Computed values

formula; space group; functional; result; measured
Si2ON2; Cmc21; hybrid DFT (HSE06); "ε∞ 3.14; optical refractive index 1.77; birefringence Δn 0.103; below-gap reflectance 0.077; αel 5.89 Å³ per formula unit"; refractive index 1.74 (sinoite, at 589 nm, least principal value)
trigonal Ba3SnTa2O9; P-3m1; hybrid DFT (HSE06); "ε∞ 4.76; optical refractive index 2.18; birefringence Δn 0.071; below-gap reflectance 0.138; αel 30.7 Å³ per formula unit"; -
titanium dioxide(B); -; DFT (r2SCAN); "ε∞ 5.53; ionic dielectric constant 24.4; optical refractive index 2.35; birefringence Δn 0.057; below-gap reflectance 0.163; αel 5.13 Å³ per formula unit"; "TiO2 (phase not stated): refractive index 2.71 (average index); TiO2 (rutile, P42/mnm): electronic permittivity 7.37 (weighted mean over directions), size of the birefringence 0.287 (visible)"
monoclinic NbS2Cl2; C2/m; hybrid DFT (HSE06); "ε∞ 4.93; optical refractive index 2.22; birefringence Δn 0.406; below-gap reflectance 0.144; αel 14.7 Å³ per formula unit"; -
monoclinic Na2ZnO2; P2_1/c; DFT (r2SCAN); "ε∞ 3.27; ionic dielectric constant 5.59; optical refractive index 1.81; birefringence Δn 0.037; below-gap reflectance 0.083; αel 6.66 Å³ per formula unit"; -
cubic rubidium hexafluoromanganate(IV); Fm-3m; hybrid DFT (HSE06); "ε∞ 2.12; optical refractive index 1.46; birefringence Δn 0.000; below-gap reflectance 0.034; αel 9.85 Å³ per formula unit"; Rb2MnF6 (hexagonal, K2MnF6 type, P63mc): refractive index 1.5 (approximate, mean of weakly birefringent crystal)
orthorhombic AgScSe2; P2_12_12_1; hybrid DFT (HSE06); "ε∞ 8.49; optical refractive index 2.91; birefringence Δn 0.109; below-gap reflectance 0.239; αel 15.2 Å³ per formula unit"; -
triclinic MgW4O12; P1; hybrid DFT (HSE06); "ε∞ 10.5; optical refractive index 3.24; birefringence Δn 0.574; below-gap reflectance 0.279; αel 37.6 Å³ per formula unit"; -